Simulation summary

- Ni(tmeda)Cl2 adsorbed on Al-terminated NiAl(100), tmeda: tetramethylethylenediamine: detailed balance with unit sticking on rev-vdW-DF2 (remark: this method missed its lab check on binding energies; some starts fell apart, so it may be short-lived) log10(k_des/s⁻¹) at 200 °C -37.2, log10(k_des/s⁻¹) at 300 °C -27.6, log10(k_des/s⁻¹) at 400 °C -21.0
- adsorbed CH2NH on Al/Ru-terminated RuAl(110): detailed balance with unit sticking on optB88-vdW//rev-vdW-DF2 (remark: the same calculation in rev-vdW-DF2 missed its lab check on binding energies) log10(k_des/s⁻¹) at 200 °C -1.2, log10(k_des/s⁻¹) at 300 °C 2.1, log10(k_des/s⁻¹) at 400 °C 4.4
- AlH(CH3)I on the (101) face of Al/Cu-terminated θ-CuAl2: detailed balance with unit sticking on r2SCAN+rVV10//rev-vdW-DF2 (remark: the same calculation in rev-vdW-DF2 missed its lab check on binding energies) log10(k_des/s⁻¹) at 200 °C -2.5, log10(k_des/s⁻¹) at 300 °C 1.0, log10(k_des/s⁻¹) at 400 °C 3.3